crystal  space group  system  theory  result
Hg₃Se₄Te₂Zn₃  Cm, monoclinic  neutral interstitial zinc (Znᵢ), 36-atom cell, from the pure elements  DFT-r2SCAN  defect formation energy 0.5 eV
Al₂Mo  Cmcm, orthorhombic  (001) slab, 11.0 Å film  DFT-PBEsol  specific surface energy 2.4 J m⁻²